First-principles data

PBEsol run on Al2GaP2As [I-4m2, #119] finished: heat of formation = -0.46 eV/atom
LAK run on Al3Ru2 [I4/mmm, #139] finished: heat of formation = -0.81 eV/atom
r²SCAN run on SnAuLa [P6_3mc, #186] finished: heat of formation = -0.96 eV/atom
r²SCAN run on ordered Sc0.5Ga0.5N [P3m1, #156] finished: heat of formation = -1.24 eV/atom
r²SCAN run on InAg2Au [P-6m2, #187] finished: heat of formation = 0.01 eV/atom
r²SCAN run on MgNiP [F-43m] (remark: doubtful: it includes the strain energy of another functional's geometry) finished: heat of formation = -0.50 eV/atom
r²SCAN run on wurtzite SiC, initially wurtzite finished: heat of formation = -0.36 eV/atom; vs expt.: SiC (3C, F-43m): formation enthalpy -62.7 kJ/mol, or -0.325 eV/atom (298 K)
PBEsol run on BiK2Cs [Fm-3m, #225] finished: heat of formation = -0.39 eV/atom